r2SCAN+rVV10 gives Sr2ZnP2 (space group No. 36) a root mean square displacement (RMSD) of P along the crystallographic a axis at 298 K of 0.082 Å, an RMS atomic displacement (P, b axis, 298 K) of 0.098 Å and a u_rms of P along c at 298 K of 0.098 Å.
r2SCAN+rVV10 gives beta-KBiP2Se6 a root mean square displacement (RMSD) of P along the crystallographic a axis at 298 K of 0.116 Å, an RMS atomic displacement (P, b axis, 298 K) of 0.115 Å, a u_rms of P along c at 298 K of 0.121 Å, a root mean square displacement (RMSD) of Se along the crystallographic a axis at 298 K of 0.135 Å, an RMS atomic displacement (Se, b axis, 298 K) of 0.140 Å and a u_rms of Se along c at 298 K of 0.137 Å.
r2SCAN+U gives CrP3O9 (space group No. 14) (remark: without LO-TO splitting) a maximum zone-center phonon frequency (no LO-TO splitting) of 1331 cm⁻¹.
r2SCAN+rVV10 predicts that NH3 (space group No. 198) has a volume per atom of 7.3 Å³/atom.